Simulation summary

According to GGA-PBEsol, HfNb3Mo2N6 (P3m1) (remark: without LO-TO splitting) has a top zone-centre optical mode of 651 cm^-1. At the HSE level, KRb3Pd2H4 (Amm2) (-0.8% uniaxial strain along [010]) shows a lowest Γ-point phonon frequency excluding acoustic modes (imaginary reported as negative) of 42.81 cm^-1. According to HSE, HfTiMoAg (P4mm) has a density of electronic states g(E) within roughly 0.2 eV on either side of the Fermi level of 0.606 states/eV per atom and a Fermi velocity averaged over the Fermi surface of 4.601 10⁵ m/s. According to GW (G0W0@PBEsol), fluorine (P6_3/m) has a calculated lowest direct band-gap energy E_dir of 11.12 eV.